DFT results

* layered hexagonal MgMoN2, P = 6 GPa: DFT (PBEsol) polycrystalline shear modulus in the Voigt-Reuss-Hill approximation 211.9 GPa, E_VRH 511.0 GPa, second-order elastic constant C11 606.5 GPa, second-order elastic constant C12 185.0 GPa, second-order elastic constant C13 114.0 GPa
* orthorhombic NbTaCo (Imma, No. 74), constrained to the NbTaV lattice: MACE-MPA-0 (machine-learned potential) (remark: without LO-TO splitting) highest phonon wavenumber at q = 0 (without LO–TO splitting) 186 cm⁻¹
* tetragonal Sr2Cr2OSe2F2 (I4/mmm, No. 139), P = 12 GPa: PBEsol+SOC electronic density of states near the Fermi level (within about 0.2 eV) 0.440 states/eV per atom, largest local spin magnetic moment μ_spin 3.172 μ_B, maximum absolute site-resolved orbital moment m_orb 0.018 μ_B
* monoclinic Hf3S2Se3Te (Cm, No. 8): r2SCAN+D3(BJ) unit-cell parameter a 18.93 Å, cell length b 3.650 Å, c 6.920 Å, crystal density 7.041 g cm⁻³, average nearest-neighbor distance ⟨dNN⟩ 2.623 Å, β angle of the conventional unit cell 108.0 deg
* cubic Ni7Zn (Fm-3m, No. 225): OFR2 formation energy from the elements -0.06 eV/atom
* MoP (Cmcm): DFT (PBEsol) minimum optical phonon frequency ω_min at the Γ point (imaginary modes negative) 96.06 cm⁻¹
* tetragonal LaCo2In2B (P4/mmm, No. 123): r2SCAN+SOC computed Eg 0.00 eV
* cubic Hf4O (Pm-3m, No. 221): DFT (PBEsol) electronic density of states near the Fermi level (within about 0.2 eV) 0.705 states/eV per atom, polycrystalline shear modulus in the Voigt-Reuss-Hill approximation 85.52 GPa, E_VRH 215.5 GPa, second-order elastic constant C11 239.1 GPa, second-order elastic constant C12 104.8 GPa, second-order elastic constant C44 100.6 GPa
* monoclinic Pb2Cd2S3Te (Pm, No. 6): MACE-MPA-0 (machine-learned potential) formation energy from the elements -0.46 eV/atom
* tetragonal LaPdZn2Si (I4mm, No. 107): r2SCAN meta-GGA phonon-limited in-plane resistivity ρab at 300 K 17.14 μΩ cm, ρph(300 K) along c 19.38 μΩ cm, dimensionless electron–phonon coupling λel-ph 0.397, electronic mean free path ℓ at 300 K 7.769 nm
* Y2Ti2SiGe (Imma): vdW-DF-cx electronic density of states near the Fermi level (within about 0.4 eV) 1.087 states/eV per atom
* La2CrMoO8 (C2), +2% uniaxial strain along [001]: DFT (PBEsol) (remark: doubtful) unit-cell parameter a 7.340 Å, cell length b 11.61 Å